crystal	space group	system	theory	mean outward relaxation of the nearest neighbours around the defect [Å]	largest displacement of a host atom [Å]
monoclinic Li2Mn3NbO8	C2/m	neutral O vacancy (next to 1 Li and 3 Mn), 28-atom supercell	PBE	0.216	0.684
trigonal WMoN2	P3m1	neutral W vacancy, 36-atom supercell	PBE	0.057	0.292
Hf2ZrS3Se3	P3m1	neutral Hf-on-Zr antisite, 36-atom cell	r2SCAN+D3(BJ)	-0.022	0.031
tetragonal MgAg6Zn	P4/mmm	neutral Ag vacancy (next to 8 Ag and 4 Zn), 32-atom supercell	r2SCAN	-0.057	0.074
In2Ga2S3Se	P3m1	neutral Ga-on-In antisite (next to 1 In and 3 Se), under +1.5% of biaxial strain in the (0001) plane, 32-atom cell	PBE+D3(BJ)	-0.130	0.195
trigonal Ga3PAsSb	P3m1	neutral P on the As site, 24-atom supercell	PBEsol	-0.062	0.066
monoclinic InGaAl2P4	Pm	neutral P on the Ga site, 32-atom supercell	PBEsol	0.028	0.086
tetragonal LiTiO2	I41/amd	neutral Li vacancy, 32-atom supercell	PBE	0.050	0.072